First-principles data

Calculations on WMo3S3Se5 (No. 156) (+0.8% biaxial strain in the (0001) plane) with GLLB-SC yield a mean electron effective mass of 0.71 m_e.
With DFT-PBE, we obtain for nickel palladium germanide (NiPdGe) (No. 189) a density of 9.540 g/cm³, a mean distance to the nearest neighbour of 2.451 Å, a lattice constant a of 6.336 Å, a lattice constant c of 3.571 Å and a mean distance from the Ni site to its 4 nearest neighbours of 2.403 Å. When NiPdGe (PbFCl type, P4/nmm) is measured, the density is 9.74 g/cm³ (X-ray density, X-ray diffraction).